First-principles data

formula, space group, functional, remark, top zone-centre optical mode [cm^-1]
Fe₂MnNi, Fm3̄m, PBEsol, without LO-TO splitting, 253